Simulation summary

At the OFR2 level, V12AlSn3 (Fm-3) (remark: doubtful: it includes the strain energy of another functional's geometry) shows a V<sub>3</sub>Sn–V<sub>3</sub>Al mixing energy (Pm-3n endmembers as reference) of -6.065 meV/atom.
At the HISS level, V12Al3Sn (Fm-3) (remark: doubtful: the cell and its end members may not have kept one structure) shows a V<sub>3</sub>Sn–V<sub>3</sub>Al mixing energy (Pm-3n endmembers as reference) of 35.58 meV/atom.